At the SevenNet-0 (machine-learned potential) level, monoclinic WMoSi4 (C2/m, #12) shows a shear modulus (Hill average) of 58.10 GPa and a Young's modulus (Hill average) of 159.8 GPa.
At the MACE-MPA-0+D3(BJ) (machine-learned potential) level, hexagonal In2SeS (P63mc, #186) shows a shear modulus (Hill average) of 19.76 GPa, a Young's modulus (Hill average) of 49.96 GPa, an elastic constant C11 of 76.57 GPa, an elastic constant C12 of 28.96 GPa, an elastic constant C13 of 15.09 GPa and an elastic constant C33 of 54.71 GPa.
At the PET-OMAD-S+D3(BJ) (machine-learned potential) level, orthorhombic HfZrSi2Se2 (Imma, #74) shows a shear modulus (Hill average) of 85.01 GPa, a Young's modulus (Hill average) of 208.3 GPa, a highest zone-centre vibration of the computed cell of 383.2 cm⁻¹, an energy of mixing from ZrSiSe and HfSiSe in the P4/nmm structure of 0.565 meV/atom, a Poisson's ratio (Hill average) of 0.225 and a longitudinal speed of sound in a polycrystal of 5.536 km/s.
At the PET-MAD-S 1.6 (machine-learned potential) level, orthorhombic Nb6Si2CN3 (Amm2, #38) shows a shear modulus (Hill average) of 92.49 GPa, a Young's modulus (Hill average) of 240.8 GPa, a highest zone-centre vibration of the computed cell of 541.1 cm⁻¹, a Poisson's ratio (Hill average) of 0.302, a longitudinal speed of sound in a polycrystal of 6.777 km/s and a transverse speed of sound in a polycrystal of 3.609 km/s.
According to MACE-MPA-0+D3(BJ) (machine-learned potential), K2Sn2AsSb (P3m1) has a shear modulus (Hill average) of 15.89 GPa, a Young's modulus (Hill average) of 40.59 GPa, an elastic constant C11 of 52.42 GPa, an elastic constant C12 of 21.09 GPa, an elastic constant C13 of 20.82 GPa and an elastic constant C33 of 43.63 GPa.
At the GFN1-xTB (tight binding) level, monoclinic In3Ga2AlP6 (Pm, #6) shows a shear modulus (Hill average) of 30.76 GPa, a Young's modulus (Hill average) of 80.78 GPa, a highest zone-centre vibration of the computed cell of 385.6 cm⁻¹, a Poisson's ratio (Hill average) of 0.313, a Vickers hardness (empirical estimate) of 4.644 GPa and a longitudinal speed of sound in a polycrystal of 5.294 km/s.
At the MACE-MPA-0 (machine-learned potential) level, orthorhombic SnSi2CGe2 (Imm2, #44) (remark: doubtful: it relaxed to a cell whose proportions differ from the given one's by over 8%) shows a shear modulus (Hill average) of 24.61 GPa and a Young's modulus (Hill average) of 66.86 GPa.
According to PET-OMat-S (machine-learned potential), monoclinic Y2Sc3InN6 (C2/m, #12) has a shear modulus (Hill average) of 114.2 GPa, a Young's modulus (Hill average) of 280.2 GPa, a Poisson's ratio (Hill average) of 0.228, a longitudinal speed of sound in a polycrystal of 7.662 km/s, a transverse speed of sound in a polycrystal of 4.551 km/s and an elastic Debye temperature of 640.6 K.
At the MACE-MPA-0 (machine-learned potential) level, Ta2NbN3 (P-6) shows a shear modulus (Hill average) of 99.35 GPa, a Young's modulus (Hill average) of 273.0 GPa, an elastic constant C11 of 485.4 GPa, an elastic constant C12 of 319.2 GPa, an elastic constant C13 of 266.2 GPa and an elastic constant C33 of 581.4 GPa.
According to SevenNet-0 (machine-learned potential), rhombohedral AgPd3Zn4 (R-3m, #166) has a shear modulus (Hill average) of 23.38 GPa, a Young's modulus (Hill average) of 65.70 GPa, an elastic constant C11 of 135.0 GPa, an elastic constant C12 of 93.50 GPa, an elastic constant C13 of 98.90 GPa and an elastic constant C33 of 210.0 GPa.
According to MACE-MPA-0 (machine-learned potential), orthorhombic MgCdZnO3 (Imm2, #44) has a shear modulus (Hill average) of 31.25 GPa, a Young's modulus (Hill average) of 85.28 GPa, a Poisson's ratio (Hill average) of 0.364, a longitudinal speed of sound in a polycrystal of 5.388 km/s, a transverse speed of sound in a polycrystal of 2.488 km/s and an elastic Debye temperature of 348.6 K.
According to SevenNet-0 (machine-learned potential), hexagonal CoCu (P-6m2, #187) has a shear modulus (Hill average) of 48.11 GPa, a Young's modulus (Hill average) of 129.8 GPa, an elastic constant C11 of 226.9 GPa, an elastic constant C12 of 132.0 GPa, an elastic constant C13 of 85.80 GPa and an elastic constant C33 of 231.2 GPa.
At the PET-OMat-S (machine-learned potential) level, hexagonal Ca3Ag3AsP2 (P-62c, #190) shows a shear modulus (Hill average) of 37.90 GPa, a Young's modulus (Hill average) of 94.90 GPa, a highest zone-centre vibration of the computed cell of 252.6 cm⁻¹ and an energy of mixing from CaAgP and CaAgAs in the P-62m structure of 4.292 meV/atom.
At the PET-MAD-S 1.6 (machine-learned potential) level, tetragonal Ta3NbC4 (P4/mmm, #123) shows a shear modulus (Hill average) of 135.3 GPa, a Young's modulus (Hill average) of 343.1 GPa, an elastic constant C11 of 417.0 GPa, an elastic constant C12 of 246.9 GPa, an elastic constant C13 of 73.30 GPa and an elastic constant C33 of 593.5 GPa.
At the DFT (PBEsol) level, cubic InGa3Sb4 (P-43m, #215) (remark: doubtful: the k-mesh, or the interpolation on it, may be too coarse) shows a shear modulus (Hill average) of 16.75 GPa, a Young's modulus (Hill average) of 45.10 GPa, a Poisson's ratio (Hill average) of 0.347, a Vickers hardness (empirical estimate) of 2.529 GPa, a longitudinal speed of sound in a polycrystal of 3.569 km/s and a transverse speed of sound in a polycrystal of 1.730 km/s.
According to SevenNet-0 (machine-learned potential), rhombohedral Zn2SnGeO6 (R3, #146) has a shear modulus (Hill average) of 29.42 GPa, a Young's modulus (Hill average) of 82.70 GPa, a highest zone-centre vibration of the computed cell of 607.3 cm⁻¹, an energy of mixing from ZnSnO3 and ZnGeO3 in the R-3 structure of 10.89 meV/atom, a Poisson's ratio (Hill average) of 0.405 and a longitudinal speed of sound in a polycrystal of 5.444 km/s.
At the PET-OMat-S (machine-learned potential) level, trigonal Hf2CrN3 (P-3m1, #164) shows a shear modulus (Hill average) of 143.8 GPa, a Young's modulus (Hill average) of 361.6 GPa, an elastic constant C11 of 460.7 GPa, an elastic constant C12 of 149.3 GPa, an elastic constant C13 of 170.6 GPa and an elastic constant C33 of 343.8 GPa.
At the MACE-MPA-0 (machine-learned potential) level, TiSiN2O (P21) shows a shear modulus (Hill average) of 32.29 GPa, a Young's modulus (Hill average) of 83.64 GPa and a Poisson's ratio (Hill average) of 0.295.
According to PET-OMat-S (machine-learned potential), monoclinic Sn4Si3Ge (Cm, #8) has a shear modulus (Hill average) of 32.38 GPa, a Young's modulus (Hill average) of 80.00 GPa, a highest zone-centre vibration of the computed cell of 406.7 cm⁻¹, an energy of mixing from SnGe and SnSi in the Imm2 structure of 2.855 meV/atom, a Poisson's ratio (Hill average) of 0.235 and a Vickers hardness (empirical estimate) of 4.889 GPa.
According to PET-MAD-S 1.6+D3(BJ) (machine-learned potential), BiSbBr6 (C2) has a shear modulus (Hill average) of 7.08 GPa, a Young's modulus (Hill average) of 17.95 GPa, a highest zone-centre vibration of the computed cell of 182.9 cm⁻¹ and an energy of mixing from BiBr3 and SbBr3 in the C2/m structure of -1.145 meV/atom.
At the PET-OMat-S (machine-learned potential) level, tetragonal PtSi4 (P4/nbm, #125) shows a shear modulus (Hill average) of 40.01 GPa, a Young's modulus (Hill average) of 108.6 GPa, an elastic constant C11 of 197.2 GPa, an elastic constant C12 of 73.56 GPa, an elastic constant C13 of 113.8 GPa and an elastic constant C33 of 146.4 GPa.
According to DFT-LDA, Ga2S3 (R-3c) has a shear modulus (Hill average) of 33.93 GPa, a Young's modulus (Hill average) of 91.60 GPa, an elastic constant C11 of 166.3 GPa, an elastic constant C12 of 89.62 GPa, an elastic constant C13 of 59.28 GPa and an elastic constant C33 of 168.4 GPa.
At the DFT-LDA level, PbSn4Se5 (I4/mmm) shows a shear modulus (Hill average) of 34.68 GPa, a Young's modulus (Hill average) of 87.19 GPa, an elastic constant C11 of 104.2 GPa, an elastic constant C12 of 63.67 GPa, an elastic constant C13 of 11.77 GPa and an elastic constant C33 of 155.7 GPa.
According to DFT (PBEsol), trigonal CdHgSeTe (P3m1, #156) (remark: doubtful) has a shear modulus (Hill average) of 12.92 GPa, a Young's modulus (Hill average) of 35.39 GPa, an elastic constant C11 of 62.35 GPa, an elastic constant C12 of 39.72 GPa, an elastic constant C13 of 31.38 GPa and an elastic constant C33 of 76.83 GPa.
At the MACE-MPA-0+D3(BJ) (machine-learned potential) level, triclinic In2AlGa5O12 (P1, #1) shows a shear modulus (Hill average) of 61.66 GPa, a Young's modulus (Hill average) of 161.7 GPa, a highest zone-centre vibration of the computed cell of 699.8 cm⁻¹, an energy of mixing from InGa3O6 and InAl3O6 in the Cm structure of 1.270 meV/atom, a Poisson's ratio (Hill average) of 0.311 and a longitudinal speed of sound in a polycrystal of 6.227 km/s.
At the MACE-MPA-0 (machine-learned potential) level, Zn8S5Se3 (P3m1) shows a shear modulus (Hill average) of 29.24 GPa, a Young's modulus (Hill average) of 76.08 GPa, an elastic constant C11 of 104.8 GPa, an elastic constant C12 of 49.24 GPa, an elastic constant C13 of 35.48 GPa and an elastic constant C33 of 123.7 GPa.
At the SevenNet-l3i5+D3(BJ) (machine-learned potential) level, triclinic Te4Se5 (P1, #1) shows a shear modulus (Hill average) of 7.29 GPa, a Young's modulus (Hill average) of 20.02 GPa, a highest zone-centre vibration of the computed cell of 215.0 cm⁻¹, a Poisson's ratio (Hill average) of 0.374, a longitudinal speed of sound in a polycrystal of 2.478 km/s and a transverse speed of sound in a polycrystal of 1.113 km/s.
According to PET-OMat-S (machine-learned potential), monoclinic RuNiPtAl3 (C2/m, #12) has a shear modulus (Hill average) of 69.69 GPa, a Young's modulus (Hill average) of 185.1 GPa, a highest zone-centre vibration of the computed cell of 363.1 cm⁻¹, an energy of mixing from RuNi2Al3 and RuPt2Al3 in the Cmmm structure of 5.569 meV/atom, a Poisson's ratio (Hill average) of 0.328 and a longitudinal speed of sound in a polycrystal of 5.504 km/s.
According to PET-OMAD-S (machine-learned potential), rhombohedral WSiC2 (R3m, #160) has a shear modulus (Hill average) of 82.90 GPa, a Young's modulus (Hill average) of 221.9 GPa, an elastic constant C11 of 351.0 GPa, an elastic constant C12 of 143.9 GPa, an elastic constant C13 of 158.2 GPa and an elastic constant C33 of 450.8 GPa.
At the SevenNet-l3i5+D3(BJ) (machine-learned potential) level, tetragonal WV2MoO10 (P-4, #81) (remark: doubtful: it relaxed to a cell whose proportions differ from the given one's by over 8%) shows a shear modulus (Hill average) of 27.92 GPa, a Young's modulus (Hill average) of 63.57 GPa, an elastic constant C11 of 106.2 GPa, an elastic constant C12 of -1.80 GPa, an elastic constant C13 of 19.04 GPa and an elastic constant C33 of 25.11 GPa.
According to DFT (PBEsol), tetragonal HfZr3Si4S4 (I4mm, #107) has a shear modulus (Hill average) of 92.54 GPa, a Young's modulus (Hill average) of 227.7 GPa, a highest zone-centre vibration of the computed cell of 421.2 cm⁻¹, an energy of mixing from ZrSiS and HfSiS in the P4/nmm structure of 0.217 meV/atom, a Poisson's ratio (Hill average) of 0.230 and a longitudinal speed of sound in a polycrystal of 6.740 km/s.
At the PET-OMat-S (machine-learned potential) level, tetragonal Cu2CdTiS4 (I-42m, #121) shows a shear modulus (Hill average) of 19.18 GPa, a Young's modulus (Hill average) of 52.85 GPa, an elastic constant C11 of 89.98 GPa, an elastic constant C12 of 65.96 GPa, an elastic constant C13 of 62.92 GPa and an elastic constant C33 of 87.22 GPa.